Computed values

crystal  system  method  remark  result
amorphous In-Ga-Zn oxide (In:Ga:Zn = 2:2:1)  Zn atom (neighbours O at 1.99, 2.02, 2.03 and 2.07 Å; H at 2.06 Å; nearest metal Zn at 2.92 Å; 2.06 Å from the defect) at interstitial H (charge 0; as H on metal; nearest metals Zn at 2.0 Å, Zn at 2.1 Å, Ga at 2.8 Å, Zn at 2.9 Å and Ga at 3.0 Å)  LAK on r2SCAN geometries  a learned potential made the glass; the isotropic part lacks core polarization; this form is never the stable one in HSE06  ⁶⁷Zn isotropic hf coupling -19.0 MHz; smallest-magnitude principal value of the ⁶⁷Zn hyperfine tensor -10.9 MHz; intermediate-magnitude principal value of the ⁶⁷Zn hyperfine tensor -21.0 MHz; principal value of A(⁶⁷Zn) with the largest magnitude -25.1 MHz
reaction Ta((CH3)3CN)(N(CH3)2)3(NH3)* → Ta((CH3)3CN)(N(CH3)2)3(NH2)* + H* on N-terminated ε-TaN(10-11)  -  rev-vdW-DF2  further bonds break past the saddle  r(N···H) of the scissile bond in the transition structure 1.46 Å; imaginary frequency of the transition state (magnitude, rigid slab) 1138 cm-1; Bader charge on the adsorbate in the transition state (net) -0.65 e; ZPE correction to the forward barrier -0.19 eV
clean Ru(0001)  AlCl3 adsorbed on a full inhibitor layer of aniline (bound by aniline → C6H6N* + ½ H2; 1.9 per nm²), 1.57 nm² cell  transition-state theory on rev-vdW-DF2//r2SCAN+rVV10  not checked against measurements; with estimated vibrations  activation energy of non-dissociative desorption at 250 °C (Arrhenius) 2.42 eV; log10 of the first-order rate constant for molecular desorption in s⁻¹ at 150 °C -11.7; log10 of the first-order rate constant for molecular desorption in s⁻¹ at 250 °C -6.2; log10 of the first-order rate constant for molecular desorption in s⁻¹ at 350 °C -2.5
adsorbed aluminum cluster of 6 atoms on clean ZrN(100)  lowest heaped or upright form  r2SCAN+rVV10  -  min. d(Al–Al), intracluster 2.63 Å; distance to the nearest surface N atom 1.99 Å; total Bader charge of the cluster 0.94 e; Hirshfeld net spin population N↑ − N↓ of the cluster 0.0 Bohr magnetons; energy to detach the cluster from the support with its shape held frozen (positive if bound) 11.85 eV